DFT (r2SCAN) run on Pb2CdSnTe4 (R3m) finished: lowest optical phonon at the zone centre (negative if imaginary) = 24.88 cm⁻¹
DFT (PBEsol) run on Al5Bi2As2Sb (R3m) finished: lowest optical phonon at the zone centre (negative if imaginary) = 27.46 cm⁻¹
hybrid DFT (HSE06) run on HfSn3Zr4N2 (Fmmm) finished: lowest optical phonon at the zone centre (negative if imaginary) = -70.53 cm⁻¹
DFT (PBEsol) run on Mg2Hg2Se3Te (R3m), on the lattice of Cd2Hg2Se3Te finished: lowest optical phonon at the zone centre (negative if imaginary) = 19.44 cm⁻¹
MACE-MPA-0 (machine-learned potential) run on V2TaC2 (C2/c) finished: lowest optical phonon at the zone centre (negative if imaginary) = 115.8 cm⁻¹
PET-OMat-S (machine-learned potential) run on Cu2HgBrCl2I (P1), (001) biaxial strain, ε = -0.8% finished: lowest optical phonon at the zone centre (negative if imaginary) = 28.97 cm⁻¹
PET-OMat-S (machine-learned potential) run on Al3Ni2 (Immm) finished: lowest optical phonon at the zone centre (negative if imaginary) = 95.17 cm⁻¹
DFT (PBEsol) run on AgCuAsO4 (I-4) finished: lowest optical phonon at the zone centre (negative if imaginary) = 71.89 cm⁻¹
PET-OMAD-S (machine-learned potential) run on Rb2MgSnSe4 (I-4) finished: lowest optical phonon at the zone centre (negative if imaginary) = 33.32 cm⁻¹
PET-MAD-S 1.6 (machine-learned potential) run on Na2AsF5 (I4mm) finished: lowest optical phonon at the zone centre (negative if imaginary) = -117.4 cm⁻¹
rVV10 run on cinnabar (HgS) (P3221), +2.25% shear strain between [0001] and [1-100] finished: lowest optical phonon at the zone centre (negative if imaginary) = 35.17 cm⁻¹
hybrid DFT (HSE06) run on Ti3Ru (Immm) finished: lowest optical phonon at the zone centre (negative if imaginary) = 179.1 cm⁻¹
DFT (r2SCAN) run on GdNi4In (F-43m) finished: lowest optical phonon at the zone centre (negative if imaginary) = 113.4 cm⁻¹
DFT (PBEsol) run on Pb2ZrTaO6 (R3m) finished: lowest optical phonon at the zone centre (negative if imaginary) = -70.18 cm⁻¹
DFT-LDA run on Li2MgZnSb2 (P-4m2) finished: lowest optical phonon at the zone centre (negative if imaginary) = 63.81 cm⁻¹
WC run on MnAlF5 (Immm) finished: lowest optical phonon at the zone centre (negative if imaginary) = 51.30 cm⁻¹
DFT (r2SCAN) run on GaBP2 (P-4m2), uniaxial strain ε = +1% along [001] finished: lowest optical phonon at the zone centre (negative if imaginary) = 182.2 cm⁻¹, mean lattice thermal conductivity at 300 K = 78.52 W/(m K), lattice thermal conductivity across the c axis at 300 K = 85.93 W/(m K), lattice thermal conductivity along the c axis at 300 K = 63.69 W/(m K), mean lattice thermal conductivity at 300 K with a single isotope of each element = 85.35 W/(m K)
hybrid DFT (HSE06) run on Al4N3P (Pm), (001) biaxial strain, ε∥ = +3%, ε⊥ = 0 finished: lowest optical phonon at the zone centre (negative if imaginary) = 173.5 cm⁻¹
hybrid DFT (HSE06) run on Sc2TiAuC (P4/mmm), at 4 GPa finished: lowest optical phonon at the zone centre (negative if imaginary) = 100.7 cm⁻¹
DFT (PBEsol) run on Zr4CN3 (R-3m) finished: lowest optical phonon at the zone centre (negative if imaginary) = 126.0 cm⁻¹
r²SCAN+D3(BJ)-ATM run on AlPOTeSe2 (P1) finished: lowest optical phonon at the zone centre (negative if imaginary) = 49.20 cm⁻¹, mean electronic relative permittivity = 5.704, long-wavelength refractive index (mean over directions) = 2.388
DFT (r2SCAN) run on InNbO4 (C2/m), on the lattice of GaNbO4 finished: lowest optical phonon at the zone centre (negative if imaginary) = -74.50 cm⁻¹, mean electronic relative permittivity = 4.130, long-wavelength refractive index (mean over directions) = 2.032
DFT (r2SCAN) run on alpha-beryllium oxide finished: lowest optical phonon at the zone centre (negative if imaginary) = 338.3 cm⁻¹, mean lattice thermal conductivity at 300 K = 354.4 W/(m K), lattice thermal conductivity across the c axis at 300 K = 358.1 W/(m K), lattice thermal conductivity along the c axis at 300 K = 347.1 W/(m K), mean lattice thermal conductivity at 300 K with a single isotope of each element = 362.6 W/(m K) [lab value: thermal conductivity 2.2 W/(cm K), or 220 W/(m K) (ceramic, 99.5% BeO), thermal conductivity 370 W/(m K) (bromellite, in the basal plane), thermal conductivity 240 W/(m K) (99.5% pure ceramic)]
DFT (PBEsol) run on InAl3AsBi3 (Amm2) finished: lowest optical phonon at the zone centre (negative if imaginary) = 30.67 cm⁻¹, mean lattice thermal conductivity at 300 K = 8.202 W/(m K), mean lattice thermal conductivity at 300 K with a single isotope of each element = 8.204 W/(m K)
PET-MAD-S 1.6+D3(BJ) (machine-learned potential) run on Al3B2As5 (Imm2), +3% biaxial strain in the (100) plane, other dimensions held finished: lowest optical phonon at the zone centre (negative if imaginary) = 87.31 cm⁻¹
DFT (PBEsol) run on NiAs-type scandium monotelluride, (11-20) biaxial strain, ε = +2% finished: lowest optical phonon at the zone centre (negative if imaginary) = 114.0 cm⁻¹
DFT (PBEsol) run on NaTl2NbSe4 (I-42m) finished: lowest optical phonon at the zone centre (negative if imaginary) = 30.24 cm⁻¹, mean electronic relative permittivity = 8.476, long-wavelength refractive index (mean over directions) = 2.911, birefringence (extraordinary less ordinary index) = -0.313
PET-MAD-S 1.6 (machine-learned potential) run on 4H-germanium (P6_3/mmc), (11-20) biaxial strain, ε∥ = +3.6%, ε⊥ = 0 finished: lowest optical phonon at the zone centre (negative if imaginary) = 49.38 cm⁻¹
hybrid DFT (HSE06) run on Ti2InN (R-3m) finished: lowest optical phonon at the zone centre (negative if imaginary) = 106.0 cm⁻¹
DFT (PBEsol) run on Mg2Zn3S2Se3 (R3m) finished: lowest optical phonon at the zone centre (negative if imaginary) = 35.55 cm⁻¹
DFT (r2SCAN) run on K2NiF4-type Rb2MgF4 (I4/mmm), uniaxial strain ε = +1% along [100] finished: lowest optical phonon at the zone centre (negative if imaginary) = 82.58 cm⁻¹
DFT (PBEsol) run on MgTiSiO5 (Cc) finished: lowest optical phonon at the zone centre (negative if imaginary) = 77.19 cm⁻¹, mean electronic relative permittivity = 4.260, long-wavelength refractive index (mean over directions) = 2.064